Computed values

Compound; Space group; Method; Remark; Result
Zr2AuAs4; P-4m2; OFR2; -; formation energy -0.74 eV per atom
NbMo6; R-3m, no. 166; r2SCAN+SOC; -; volume per atom 15.9 Å³ per atom
SrLaAuSTe2; Cmcm, no. 63; r²SCAN; doubtful; CBM effective mass 0.43 m0
Zn2SeS; P-4m2; B1WC; -; computed band gap 2.58 eV